First-principles data

| Compound | Space group | Case | Functional | Remark | Result |
|---|---|---|---|---|---|
| MnBi2S4 | I4_1/amd | cadmium incorporated on the bismuth sublattice (Cd_Bi), substituted fraction x = 1/8 | PBEsol | doubtful | net spin magnetic moment per cell 0.069 Bohr magnetons; largest single-site spin moment (m_max) 3.862 Bohr magnetons |
| Bi2Se3O10 | C2/c | phosphorus incorporated on the oxygen sublattice (P_O) (site 4 of 5), substituted fraction x = 1/20 | r2SCAN | - | net spin magnetic moment per cell 1 Bohr magnetons; largest single-site spin moment (m_max) 0.483 Bohr magnetons |
| B2 CoAl | - | hafnium incorporated on the aluminum sublattice (Hf_Al), doped with 12.5% hafnium | r2SCAN | doubtful | net spin magnetic moment per cell 1.925 Bohr magnetons |
| ScGa2AlN4 | Cmmm | titanium incorporated on the gallium sublattice (Ti_Ga), substituted fraction x = 1/8 | AM05 | doubtful: the moment doesn't fit the electron count, so bands are partly filled on this k-mesh | net spin magnetic moment per cell 0.528 Bohr magnetons; largest single-site spin moment (m_max) 0.333 Bohr magnetons |